First-principles data

compound, space group, theory, remark, net magnetic moment μ [Bohr magnetons per atom]
orthorhombic Pt2ULa, "Pmmn, #59", r²SCAN, -, 0.00
Mn2Fe2Rh5Hg3, Cmme, r²SCAN, the magnetic order is undecided, 1.53
KLaTh2Te4, R-3m, GGA-PBEsol, -, 0.00
pyrochlore yttrium dititanate, -, r2SCAN+U, -, 0.00
Cs16Ag8In7BrCl48, I4/mmm, HSEsol, -, 0.00
orthorhombic Pt17Ge9, "Amm2, #38", r²SCAN, -, 0.00
LiCa2Ni2, R-3m, r²SCAN, the magnetic order is undecided, 0.08
orthorhombic ZrLa2CaO6, "Ibca, #73", r²SCAN, -, 0.00
hexagonal Y3O2, "P63/mmc, #194", r²SCAN, -, 0.00
Cu4O3, I41/amd, r2SCAN+U+rVV10, -, 0.00
hexagonal Sn6Mn6Hf, "P6/mmm, #191", r²SCAN, -, 0.00
orthorhombic Ti2HfN, "Cmmm, #65", r²SCAN, -, 0.00
WCo6Pt, Amm2, r²SCAN, -, 0.00
cubic Al6Ir7Si8, "Im-3m, #229", r²SCAN, -, 0.00
orthorhombic Be2LiBO4, "Pmn21, #31", HSE06, -, 0.00
orthorhombic Ni2TaSe2, "Pnma, #62", r2SCAN+rVV10, -, 0.00
cubic copper(I) phosphide, "Pm-3m, #221", HSE06, -, 0.00
tetragonal Sn2RuEr2SiTe, "P4/nmm, #129", r²SCAN, 4f moments left out, 0.00
Zr8Pb3C7, P-3m1, r²SCAN, -, 0.00
ThAs3N, P21/m, r2SCAN+rVV10, -, 0.00
monoclinic InTeS, "P21/c, #14", r2SCAN+rVV10, -, 0.00
BiHgO2Cl, C2/m, r2SCAN+D4, -, 0.00
monoclinic Ni3Ge3V2O12, "C2/m, #12", r2SCAN+U, -, 0.00
tetragonal GaZn5Ir9Si3, "P4mm, #99", r²SCAN, -, 0.00
rhombohedral Zr6LiBCl12, "R-3, #148", r2SCAN+rVV10, -, 0.00
hexagonal Be2Hf, "P63/mmc, #194", r²SCAN, -, 0.00
orthorhombic Ta2Ti2CrAlO12, "Cmmm, #65", HSE06, -, 0.00
cubic Zn16SiTe15, "I-43m, #217", r2SCANh, -, 0.00
rhombohedral Y2NS, "R-3m, #166", r²SCAN, -, 0.00
cubic Pt16NiTi16Ge16, "I-43m, #217", r²SCAN, -, 0.00
hexagonal Zr2InScN2, "P63/mmc, #194", r²SCAN, -, 0.00
rhombohedral SnGe3Te4, "R3m, #160", HSEsol, -, 0.00